When Nb7Co6 μ phase is calculated with r2SCAN meta-GGA, the magnetic moment is 0.0 μB/atom.
When Ba2PdPuO6 (barium palladium plutonium oxide) (R-3) is calculated with r2SCAN+U, the magnetic moment is 0.4 μB/atom.
When intermetallic Ba2MnPt4Ga3 (P-4m2) is calculated with r2SCAN meta-GGA, the magnetic moment is 0.0 μB/atom.
When CsTlUCl6 (P-31c) is calculated with r2SCAN+U, the magnetic moment is 0.2 μB/atom.
When RbLuCuS3 (rubidium lutetium copper sulfide) (Cmcm) is calculated with r2SCAN meta-GGA, the magnetic moment is 0.0 μB/atom.
We ran r2SCAN meta-GGA on ZrMnFeSi2 (zirconium manganese iron silicide) (I-4m2) and found that its magnetic moment is 1.0 μB/atom.
We ran r2SCAN meta-GGA on Pd13Zn2 (P-1) and found that its magnetic moment is 0.2 μB/atom.
We ran r2SCAN meta-GGA on Ba20PtRu11O48 (Pm) and found that its magnetic moment is 0.0 μB/atom.
When LiMoP2O7 (P2_1) is calculated with r2SCAN+U, the magnetic moment is 0.3 μB/atom.
We ran r2SCAN meta-GGA on K3PaF7 (potassium protactinium fluoride) (Cm) and found that its magnetic moment is 0.1 μB/atom.
When BaCo2Cl6 (barium cobalt chloride) (C2/c) is calculated with r2SCAN+U+rVV10, the magnetic moment is 0.0 μB/atom.
When Na2Mn(SeO4)2·2H2O (P21/c) is calculated with r2SCAN+U, the magnetic moment is 0.0 μB/atom.
We ran r2SCAN meta-GGA on BaFeGe2 (barium iron germanide) (C2/m) and found that its magnetic moment is 0.0 μB/atom.
We ran r2SCAN meta-GGA on Na3GaCr2Se6 (sodium gallium chromium selenide) (C2/m) and found that its magnetic moment is 0.5 μB/atom.
We ran r2SCAN meta-GGA on intermetallic Mg2Pd13 (P-1) and found that its magnetic moment is 0.1 μB/atom.
We ran r2SCAN+U on CuMnRuO6 (copper manganese ruthenium oxide) (P-31c) and found that its magnetic moment is 0.4 μB/atom.